DFT results

1. RhPt2Ge2 (P-3m1): PBEsol (remark: without LO-TO splitting) maximum zone-center phonon frequency (no LO-TO splitting) 238 cm^-1
2. CoNi7 (Fm-3m): r2SCAN density ρ 9.211 g/cm^3, average nearest-neighbor distance 2.465 angstrom, a-axis lattice constant 6.971 angstrom, average distance from the Ni site to its 12 nearest neighbors 2.465 angstrom
3. RbK2LaCl6 (R3), ε_[0001] = +4.5%, uniaxial: r2SCAN (remark: doubtful: two programs disagree under PBEsol) unit cell dimension c 21.27 angstrom
4. Y3PdAg2 (P-3m1): PET-OMAD-S (machine-learned potential) (remark: without LO-TO splitting) maximum zone-center phonon frequency (no LO-TO splitting) 158 cm^-1
5. Pb2Be4S3Se3 (P3m1), cell parameters taken from Hg2Be4S3Se3: HSE06 calculated direct band gap 0.692 eV
6. In2AlP3 (P-3m1): vdW-DF3-opt2 mean atomic volume 19.3 Å^3/atom
7. Ba2H3I (P-3m1): HSE06 calculated band gap 3.15 eV
8. LaTiPt2Ga (I-4m2): r2SCAN+SOC mean atomic volume 19.9 Å^3/atom
9. Hf4CoAl (I422): HSE06 average DOS within approximately ±0.2 eV of the Fermi level 0.632 states/eV per atom
10. CdTlF6 (R-3): r2SCAN (remark: doubtful) mean atomic volume 16.7 Å^3/atom
11. Ti2GaN (R-3m), +1.5% shear strain between [1-100] and [0001]: PBEsol lowest Γ-point phonon frequency excluding acoustic modes (imaginary reported as negative) 128.2 cm^-1
12. TaNbAsP (Pmm2): r2SCAN lowest Γ-point phonon frequency excluding acoustic modes (imaginary reported as negative) 72.47 cm^-1
13. CdAlInS4 (I-4): r2SCAN directionally averaged hole effective mass (harmonic mean) 0.785 m_e, ω_max(Γ) of the simulation cell 442.9 cm^-1, mixing enthalpy with respect to I4/m CdIn2S4 and I4/m CdAl2S4 4.116 meV per atom
14. InGa6P7 (R3m): PBEsol K0 81 GPa
15. CaZn2Ga2 (Fmmm): HSE12 calculated band gap 0.00 eV
16. SnHg2TeSSe (P21): PBEsol (remark: without LO-TO splitting) maximum zone-center phonon frequency (no LO-TO splitting) 285 cm^-1
17. Be3Zn2SeTe4 (R3m): HISS+SOC calculated direct band gap 2.154 eV
18. Ag3PS4 (Pmn21), under biaxial strain of -0.5% in the (100) plane: PBEsol (remark: doubtful) static εr 10.1
19. BaPt2As (I-42d), uniaxial [110] strain of -3%, laterally clamped: r2SCAN+SOC (remark: doubtful) energy relative to the unstrained structure 7.010 meV per atom
20. LiZrRhGe (F-43m): PBEsol mean atomic volume 14.8 Å^3/atom
21. Sn2PtS3Se3 (Cm), at 1 gigapascals: r2SCAN+rVV10 mean atomic volume 22.5 Å^3/atom
22. MgAl4As4Se (R3m): LDA mean atomic volume 23.0 Å^3/atom
23. HfPdCuSn (F-43m): r2SCAN+SOC formation energy -0.42 eV atom⁻¹
24. Mg4TaNbN6 (Cm), under biaxial strain of +1.6% in the (100) plane: optB86b-vdW calculated band gap 2.81 eV
25. ScBi3Se2Te4 (Pm): r2SCAN+D3(BJ) (remark: doubtful) directionally averaged hole effective mass (harmonic mean) 0.936 m_e
26. Cd3Zn2Se2Te3 (Imm2), +2% biaxial strain in the (010) plane, other dimensions held: HSE06 average nearest-neighbor distance 2.704 angstrom, d_min(Te–first shell) 2.686 angstrom, maximum first-shell Te–neighbour separation r_max 2.850 angstrom
27. Hf2PdAl3 (R-3m): WC (remark: doubtful: it includes the strain energy of another functional's geometry) formation energy -0.63 eV atom⁻¹
28. SrBe2P2 (P-3m1): PBEsol directionally averaged hole effective mass (harmonic mean) 0.273 m_e, polycrystalline shear modulus in the Voigt-Reuss-Hill approximation 54.25 GPa, Young's modulus E in the Hill approximation 132.8 GPa, elastic stiffness coefficient c11 165.3 GPa, elastic stiffness coefficient c12 29.93 GPa
29. SrPdCd4 (F-43m): SevenNet-0 (machine-learned potential) formation energy -0.22 eV atom⁻¹
30. Ag2InAlTe2Se2 (P1): GW (G0W0@PBEsol) calculated direct band gap 1.244 eV
31. SrMg2TeO6 (R-3), at 5 gigapascals: G0W0+BSE exciton binding energy (lowest direct state) 1.337 eV, energy of the lowest optically active exciton 6.180 eV, refractive index at λ = 589 nm from the Bethe–Salpeter equation 1.798
32. Na3UO4 (I4/mmm): HSE06 calculated band gap 3.53 eV